At the r2SCAN level, Va_{O}⁰ (next to 1 Ta) in trigonal NaBa₃Ta₂O₉ in P-3m1 (45-atom cell) shows a density of states within about 0.4 eV of the Fermi level of 0.514 states/eV per atom.